Computed values

the reaction CH3CH2OH* → CH2CH2OH* + H* on Ru(0001) precovered with 1.3 PhEt per nm², 1.59 nm² cell, PhEt: ethylbenzene | r2SCAN+rVV10//rev-vdW-DF2 (remark: the same calculation in rev-vdW-DF2 missed its lab check on clean surfaces' barriers; the clean surface's cell may differ in width) | transition-state destabilisation relative to the clean surface, both energies referenced to the gas (positive = less stable) 0.38 eV